Simulation summary

Compound & Space group & Case & Method & Remark & Result \\
\hline
single substitutional Zn impurity in the surface plane of Mo(100) & - & - & rev-vdW-DF2 & - & height h of Zn above the top atoms of the bare surface 0.13 Å; shift of Zn from its lattice site 0.25 Å; distance between Zn and the closest Mo atom 2.74 Å; atoms-in-molecules (AIM) charge of zinc -0.16 e; Δr$_{max}$ (host atoms) 0.25 Å \\
rhombohedral Al5 Mo1 & R$\bar{3}$c & randomly placed Al atoms on Mo sites, 6.2 per 100 lattice sites, or 38% of the Mo sites & r²SCAN on PBEsol geometries & - & g(E$_F$), electronic density of states per atom at the Fermi level 0.35 states/(eV atom) \\
initially bare amorphous HfO2, after replacing 0.8 O per nm² by 2 Cl each & - & reaction O(surface) + 2 HCl(g) → 2 Cl(surface) + H2O(g), 1.20 nm² cell & RPBE//r²SCAN+rVV10 & not checked against measurements; one patch of a glass that a learned potential made & mean energy of reaction for building up this coverage from zero -1.84 eV \\
HfO$_2$ + 3.12 at.% Mn (cation basis), orthorhombic Pbca, antipolar, with 1.56% of O sites empty to balance the dopant charge & - & stress-free, one quasi-random Hf31MnO63 cell & HSE06 on r²SCAN+rVV10 geometries & not checked against measurements & highest occupied energy level vs. that of the polar Pca2_1 polymorph, aligned on the anions -0.17 eV; CBM position referenced to the CBM of the polar Pca21 phase, using anion alignment 0.02 eV \\
the reaction Ru(cymene)* + O* → Ru(cyclo[C(CH(CH2)(CH3))CHCHC(CH3)CHCH])* + OH* on Ru(10-15) & - & cymene: p-cymene & harmonic transition-state theory on rev-vdW-DF2 & this method missed its lab check on barriers & lg(k$_f$/s⁻¹) at 200 °C, site-normalised, unit coverages -2.4; lg(k$_f$/s⁻¹) at 300 °C, site-normalised, unit coverages 0.3; lg(k$_f$/s⁻¹) at 400 °C, site-normalised, unit coverages 2.1; log10 of the site-normalized backward rate constant in s⁻¹ at unit coverages, 300 °C 0.2 \\
the third transition state in the aqueous cleavage of the Si-N bond of SiF3-N(SiH3)2 (a cluster model of silicon nitride) by acid hydrolysis with H3O⁺ & - & 3 further explicit waters, etchant at 1 mol/L, associative path; at this point: H transfer & B3LYP-D4/C-PCM & - & length of the Si–N bond to the leaving group 1.805 Å; magnitude of the imaginary vibrational frequency 891 cm-1 \\
the gas-phase dissociative ionization e⁻ + AuCl(C2H4) → AuCl⁺ + C2H4 + 2 e⁻ & - & - & B2GP-PLYP-D3(BJ)//ωB97X-D3(BJ) & not checked against measurements & reaction threshold energy from thermochemistry at 0 K 12.57 eV \\
non-crystalline Ga-Zn oxide of metal composition Ga:Zn = 1:5 & - & O atom (neighbours Zn at 1.93 Å (which has 3 O), Zn at 1.95 Å (4 O), Zn at 2.00 Å (4 O), Zn at 2.14 Å (5 O); 3.65 Å from the defect) at an O vacancy (charge +1; the missing O was bonded to 5 Zn; nearest metals Zn at 2.2 Å, Zn at 2.2 Å, Zn at 2.3 Å, Zn at 2.4 Å and Zn at 2.7 Å) & DFT-r2SCAN & a learned potential made the glass; it may ionize in a larger cell; this form is never the stable one in HSE06 & s-orbital spin population in the atom's PAW sphere 0.004 electrons; p contribution to the atom's net spin in its projector augmented-wave (PAW) sphere 0.043 electrons \\
4H-SiC(0001), with one H on each top Si atom & - & Mo(CO)6 adsorbed, 0.98 nm² cell & r²SCAN+rVV10 & not checked against measurements; on the hexagonally stacked one of this polytype's two terraces & E$_{ads}$ of the molecule (negative = bound) -0.29 eV \\
isolated neutral Cl–Ga diatomic system & - & lowest electronic state found, spin-unrestricted & scalar-relativistic r²SCAN & - & number of excess majority-spin electrons at a distance of 0.5 Å 2; number of excess majority-spin electrons at a distance of 0.6 Å 2; number of excess majority-spin electrons at a distance of 0.7 Å 0.00; number of excess majority-spin electrons at a distance of 0.8 Å 0.00; number of excess majority-spin electrons at a distance of 0.9 Å 0.00; number of excess majority-spin electrons at a distance of 1 Å 0.00 \\
bare (111) face of copper & - & reaction HfCp(NMe2)3 → Hf(C5H5)(NMe2)2* + NMe2* (HfCp(NMe2)3 = (cyclopentadienyl)tris(dimethylamido)hafnium) at a full inhibitor layer of 1,2,4-triazole (bound by triazole → C2H2N3* + ½ H2; 5.4 per nm²), 1.48 nm² cell, gas at 10 Pa & transition-state theory on optB88-vdW//r²SCAN+rVV10 & not checked against measurements; a lower path may exist; an unconfirmed saddle; the inhibitors move aside, over an unknown barrier; with estimated vibrations & log10 of the site-normalised net rate (s⁻¹) at 150 °C, parallel reactions not considered -19.8; log10 of the site-normalised net rate (s⁻¹) at 250 °C, parallel reactions not considered -14.3; log10 of the site-normalised net rate (s⁻¹) at 350 °C, parallel reactions not considered -12.6 \\
CN adsorbate layer on the Si termination of TiSi(210) (axis convention b < c < a) & - & 0.97 nm² cell & optB88-vdW//rev-vdW-DF2 & not checked against measurements; the surface itself rearranges; at best metastable in rev-vdW-DF2 & ΔE$_f$ per adsorbate at θ = 11.3 nm⁻² (ref. CH$_4$(g), NH$_3$(g), H$_2$(g)) 2.79 eV \\
zinc-blende Si$_{0.5}$Ge$_{0.5}$ & - & cobalt substitutional on silicon (Co$_\text{Si}$), an ordered alloy, net spin 1 μB at charge 0 and 2 μB at charge -1 & HISS & may be a broken-symmetry spin state; the carrier changes its orbital on the way; such barriers missed their lab check, and real ones can be far lower & Marcus activation energy for electron capture by the defect in charge state 0 1.68 eV; Marcus-theory energy barrier to hole capture, initial charge -1 0.19 eV \\
H segregant at the Ta-terminated Ir(111)/WC-type TaN(0001) coincidence interface & - & one solute atom per 1.02 nm², matched at 16:13 surface cells, rotated by 13.9°, TaN strained by 2.7% and 2.7% & RPBE & the same calculation in r2SCAN missed its lab check; an idealized interface, with no sites tried inside the TaN; the conductor would break within itself first & Rice-Wang change in work of separation per solute atom, solute on the TaN fracture surface (negative if embrittling) -1.22 eV \\
Si(100)-(2×1), with one H on each dimer atom & - & reaction Si-H* + Hf(MeCp)2Me(OMe) → Si-Hf(MeCp)2Me* + MeOH (Hf(MeCp)2Me(OMe) = methoxo(methyl)bis(methylcyclopentadienyl)hafnium), 1.18 nm² cell, gas at 10 Pa & transition-state theory on rev-vdW-DF2//r²SCAN+rVV10 & this method missed its lab check on sticking probabilities; a lower path may exist; the saddle may be that of another motion; with estimated vibrations & log10 k$_{fwd}$ (k$_{fwd}$ in s⁻¹, adsorbed reactant) at 250 °C -2.5 \\
the reaction Ti(CH3CH(CH2)CH3)I3* → Ti(CH3C(CH2)CH3)I3* + H* on Al-terminated Al3Ti(110) & - & - & optB88-vdW//rev-vdW-DF2 & the same calculation in rev-vdW-DF2 missed its lab check; further bonds break past the saddle & energy barrier for the surface reaction from the adsorbed initial state 1.22 eV \\
gaseous SCl3 & - & name: sulfur trichloride & PBE0-D3(BJ)//ωB97X-D3(BJ) & not checked against measurements & ionisation energy (vertical) 9.51 eV; vertical first electron affinity 2.66 eV; E(neutral) − E(anion) at the anion's equilibrium geometry 4.17 eV \\
N on O's site in a stack of amorphous Al$_2$O$_3$ between Ru(0001) electrodes & - & 8.4 Å from the electrode's outer plane at interface 1, in the amorphous Al2O3, at a site bonded to 3 Al, 10.5×10¹³ per cm² & LAK & one site in one model; includes a wider rearrangement of the stack; a lone defect's would differ; not checked against measurements & E$_f$(E$_F$,electrode) relative to molecular N$_2$ and molecular O$_2$ 3.49 eV \\
Si vacancy on Si-terminated fluorite CoSi2(311) & - & ideal cut, lowest-energy termination & RPBE + transition-state theory with r²SCAN vibrations & the same calculation in r2SCAN missed its lab check on pure metals' adatoms; the vibrations may not be converged with the k-points; this ideal face wouldn't be stable in equilibrium & decimal logarithm of the defect diffusivity in cm²/s for surface migration along [0$\bar{1}$1] at 300 °C -7.0; lg(δD) for surface mass transport parallel to [0$\bar{1}$1], δD in cm³/s, T = 100 °C, stoichiometric crystal -20.8; lg(δD) for surface mass transport parallel to [0$\bar{1}$1], δD in cm³/s, T = 300 °C, stoichiometric crystal -17.6; lg(δD) for surface mass transport parallel to [0$\bar{1}$1], δD in cm³/s, T = 400 °C, stoichiometric crystal -16.7 \\
bare (100) face of TiN & - & O atom (bonded to H and C, and to Ti of the surface; donating an H bond to N) of intact adsorbed BuOH, coverage 0.86 per nm² & RPBE ΔSCF on r²SCAN+rVV10 geometries & not checked against measurements; the hole is probably overscreened in this small cell & core-level O 1s binding-energy shift (relative to O bonded to H and C in gaseous BuOH, after adding the adsorbate-free surface's work function) -1.81 eV \\
second intermediate in the aqueous cleavage of the Ge-Ge bond of Ge(GeH3)2F-GeH3 (a cluster model of germanium) by F⁻ & - & 3 further explicit waters, etchant at 1 mol/L, associative path; at this point: with the bond broken and a new group on the center & ωB97M-V/SMD//B3LYP-D4 & - & intrinsic atomic orbital partial charge on the central germanium atom 0.97 e; IAO-derived partial atomic charge on the Ge being displaced -0.38 e; Wiberg bond index of the newly formed Ge–O bond 0.17 \\
unsupported (111) nanosheet comprising 5 cationic layers of orthorhombic Pca21-Hf$_{0.5}$Zr$_{0.5}$O$_2$ & - & polar axis c, Hf and Zr in alternate planes, 1×2 cell, with 1 × (OH⁻ added on the positive face and H⁺ added on the negative face) per 91 Å² cell & r²SCAN+rVV10 & not checked against measurements; includes the effect of the field from its faces' net charge & surface excess energy per unit area relative to the parent crystal and gaseous H$_2$O at 0 K, averaged over both sides 1.414 J/m^2; relative energy (references: bulk monoclinic P21/c and free H$_2$O, 0 K) 439.1 meV per cation; E(products) − E(reactants) per pair of charges put on the faces when the bare slab takes up H$_2$O -2.819 eV \\
gas-phase reaction MgPh2 → MgPh + Ph & - & - & a collision-limit estimate on CCSD(T)//PBE0-D3(BJ) & not checked against measurements & upper limit of log10 k∞ (k∞ in s⁻¹) at 200 °C -15.1; upper limit of log10 k∞ (k∞ in s⁻¹) at 300 °C -9.1; upper limit of log10 k∞ (k∞ in s⁻¹) at 400 °C -4.9 \\
H_i in low-density a-InGaZnO$_4$ (ρ = 5.24 g/cm³) & - & 168-atom sample no. 7 & r²SCAN + transition-state theory & a learned potential made the glass; the activation energy is too high, to judge by measurements & Arrhenius E$_a$ of defect diffusivity D, charge +1, 100–400 °C 1.29 eV; log D$_0$ (base 10, D$_0$ in cm²/s) from the Arrhenius relation D = D$_0$ exp(-E$_a$/kT), q = +1, 100 to 400 °C -1.4 \\
gas-phase dissociative electron attachment e⁻ + ZnH(OMe) → ZnH⁻ + OCH3 & - & - & ωB97M-V//ωB97X-D3(BJ) & not checked against measurements & reaction threshold energy from thermochemistry at 0 K 2.82 eV \\
cuprite (Cu$_2$O) & - & hydrogen interstitial defect next to a chlorine substitutional on oxygen (H$_\text{i}$–Cl$_\text{O}$), in its lowest form at each charge & DFT-r2SCAN & not checked against measurements & lowest principal value of the force dipole tensor at defect charge q = 0 (positive when it dilates the crystal) 1.1 eV; P$_2$ (q = 0), elastic dipole tensor eigenvalue with P$_1$ ≤ P$_2$ ≤ P$_3$ (positive for expansion) 3.6 eV; maximum eigenvalue of the elastic dipole tensor P$_{ij}$ for q = 0 (positive = expansive) 7.3 eV \\
reaction 31 NiCp(NO)(g) + 6 Si2Cl6(g) + 67/2 H2(g) → Ni31Si12(s) + 31 CpH(g) + 31 NO(g) + 36 HCl(g) & - & - & RPBE//rev-vdW-DF2 & this method missed its lab check, putting depositions too far uphill & reaction energy from total electronic energies 35.15 eV; Gibbs reaction energy at 200 °C, all gases at 1 bar each 12.31 eV; Gibbs reaction energy at 300 °C, all gases at 1 bar each 7.48 eV; Gibbs reaction energy at 400 °C, all gases at 1 bar each 2.78 eV \\
H atom transfer from adsorbed CH$_3$ to the Al-terminated RuAl(100) surface, leaving CH$_2$* & - & - & harmonic transition-state theory on rev-vdW-DF2 & this method missed its lab check on barriers & base-10 logarithm of the forward reaction rate constant in s⁻¹ at 200 °C -7.1; base-10 logarithm of the forward reaction rate constant in s⁻¹ at 300 °C -3.8; base-10 logarithm of the forward reaction rate constant in s⁻¹ at 400 °C -1.4; log10 of the site-normalized backward rate constant in s⁻¹ at unit coverages, 300 °C 3.2 \\
gas-phase ion-pair formation e⁻ + Ru(acac)(CO)2 → Ru(acac)(CO)⁻ + CO⁺ + e⁻ & - & acac: acetylacetonato & ωB97M-V//ωB97X-D3(BJ) & not checked against measurements; a ground state's spin is unsure & reaction threshold energy from thermochemistry at 0 K 15.22 eV \\
monoclinic β-Ga$_2$O$_3$ (C2/m) with 2.5% of the Ga atoms replaced by Nb (9.5×10²⁰ cm⁻³) & - & periodic array of neutral dopants, site beside 6 O, at the undoped r2SCAN lattice, site symmetry m, no spin-orbit coupling & TASK on r²SCAN geometries & not checked against measurements; its carriers are neither clearly free nor bound & mean energy of the second-lowest majority-spin Nb d level in the conduction band (above the valence band edge) 5.19 eV; bottom of the second-lowest majority-spin Nb d level in the conduction band (above the valence band edge) 5.18 eV; top of the second-lowest majority-spin Nb d level in the conduction band (above the valence band edge) 5.20 eV; filling of the second-lowest majority-spin Nb d level in the conduction band 0.0 %; share on Nb of the second-lowest majority-spin Nb d level in the conduction band 77 % \\
HfO2/SiO2 on Si(001) & - & O atom (bonded to 2 Si at 1.60 to 1.73 Å with an angle of 159°; 3.3 Å from the defect's centre; at the Si/SiO2 interface at the channel's upper face) at interstitial H (charge -1; 0.4 Å into the Si from the Si/SiO2 interface at the channel's upper face) in a stack & HSE06 ΔSCF & atoms' shifts narrowly missed their lab check; one small model of the interface & ΔE$_B$(O 1s) relative to the average inside the defect-free amorphous SiO$_2$ on the upper channel surface -2.33 eV \\
stack of two identically oriented WSe$_2$ monolayers gliding from the AbA BcB to the AbA CaC arrangement & - & under a vertical pressure of 0.5 GPa, sites lettered from the bottom, anions in capitals & optB86b-vdW & not checked against measurements & lattice constant a (taken from the isolated layer and kept fixed) 3.297 Å; Δ(V$_{vac}$,top − V$_{vac}$,bottom) 115.7 mV; 2D ferroelectric polarization (half the magnitude of the out-of-plane dipole change per area on switching) 0.512 pC/m; monolayer 2D elastic constant C11 125.7 N/m; monolayer 2D elastic constant C12 22.8 N/m \\